Computed values

Q: What does DFT (PBEsol) give for Fe2Pt3Ni3 (Pmmm)?
A: The density of states within about 0.2 eV of the Fermi level is 0.871 states/eV per atom, the spin polarisation near the Fermi level is -58.45 % and the largest spin moment on one atom is 3.034 μB.

Task: estimate the DFT-LDA result for CoNiCu (P3m1, trigonal) (+0.75% isotropic strain within the (10-10) plane).
Answer: density of states within about 0.2 eV of the Fermi level 1.050 states/eV per atom, mean Fermi velocity 2.974 10⁵ m/s, spin polarisation near the Fermi level -63.53 %, largest spin moment on one atom 1.446 μB, energy relative to the unstrained cell 1.390 meV/atom and mean in-plane stress, positive in tension 2.874 GPa